Calculated properties

Ba2AgIn2 (C2/m) / HSE (remark: doubtful: it includes the strain energy of another functional's geometry) / formation energy -0.40 eV/atom